At the PBE level, orthorhombic MoW2O9 (space group Cmmm, orthorhombic) (+1.5% uniaxial strain along [001]) shows an E(ε) − E(0) of 5.195 meV per atom and a uniaxial stress σ (positive in tension) of 7.393 GPa.

According to PBE, orthorhombic AuCoSn8 (space group C222, orthorhombic) (remark: doubtful) has a D(E) averaged from about 0.2 eV below to about 0.2 eV above EF of 0.428 states/eV per atom.

According to PW91, C54 titanium disilicide (space group Fddd, orthorhombic) (+2.4% uniaxial strain along [010]) (remark: doubtful: the average over energy may be far from the value at the Fermi level itself, and can even change the other way) has a D(E) averaged from about 0.2 eV below to about 0.2 eV above EF of 0.381 states/eV per atom.

According to PBEsol, D022 MoAl3 has a C44 of 96.01 GPa.